Q: What does PBEsol ΔSCF on HSE06 geometries give for an N atom (bonded to 1 Si at 1.78 Å and 3 Ga at 2.00 to 2.01 Å; bonded to the added Si; 1.5 Å into the GaN from the interface at the Ga face (0001) of GaN) at a Ga dangling bond (backed by three N) with Si in place of the Ga (charge +1; spin moment 1 μB; 1.0 Å into the GaN from the interface at the Ga face (0001) of GaN) in a stack of (0001) GaN capped with Al₂SiO₅ (remark: atoms' shifts narrowly missed their lab check; one small model of the interface; the mean of any spin-split line)?
A: The N 1s core-level shift (CLS) from the mean binding energy inside the GaN in the absence of the defect is 0.89 eV.

Q: What does HSE06 on r²SCAN geometries give for a Zn atom (bonded to 3 O; to 4 O without the defect; 1.99 Å from the defect) at an O vacancy with one H 2.8 Å away (charge -1; as H on metal; the missing O was bonded to 3 In; the metals nearest to the vacant site are In at 1.4 Å, Zn at 2.0 Å, Zn at 2.4 Å, In at 2.5 Å and Zn at 3.2 Å) in a-InZnO (In:Zn = 2:1) (remark: such values missed their lab check; a learned potential made the glass; the structure isn't a minimum in HSE06; it may ionize in a larger cell; metals trap two of the electrons, and in HSE06 such forms are almost never as stable as charge +1)?
A: The ⁶⁷Zn NQCC (C_Q) is 19.8 MHz.

Task: estimate the r²SCAN result for Hf diffusing by the vacancy mechanism in CTa (Fm3̄m, no. 225) (on Ta's site, paired with a vacancy of Ta, rich limits set by the pure elements or spontaneous vacancies, ignoring other compounds) (remark: this method missed its lab check; diffusion in real samples may be far faster).
Answer: E_a for diffusion, equilibrium c_v, Ta-rich 8.20 eV and E_a for diffusion, equilibrium c_v, C-rich 7.57 eV

Q: What does GGA-PBEsol give for AsIn (F4̄3m, no. 216) (in shear on (001) along [110], other stresses relaxed)?
A: The shear stress (true) at 21% applied shear strain is 6.09 GPa, the shear stress (true) at 24.5% applied shear strain is 6.62 GPa, the shear stress (true) at 28% applied shear strain is 6.89 GPa, the shear stress (true) at 31.5% applied shear strain is 6.83 GPa and the shear stress (true) at 35% applied shear strain is 5.71 GPa.